the second intermediate in the aqueous cleavage of the Si-Si bond of SiH(OSiH3)2-SiH3 (a cluster model of silicon's native oxide) by OH⁻ with N(CH3)4⁺, 3 further explicit waters, etchant at 1 mol/L, its parts already together, associative path; at this point: with the bond broken and a new group on the center / B3LYP-D4/C-PCM / interatomic distance r(Si-Si) for the bond to the departing group: 4.663 Å
adsorbed NO on the Al-terminated ZrAl3(110) slab in the D0₂₃ structure / rev-vdW-DF2 (remark: this method missed its lab check on binding energies; some starts fell apart, so it may be short-lived) / G_ads (harmonic), 10 Pa, 200 °C: -1.95 eV / G_ads (harmonic), 10 Pa, 300 °C: -1.68 eV / G_ads (harmonic), 10 Pa, 400 °C: -1.42 eV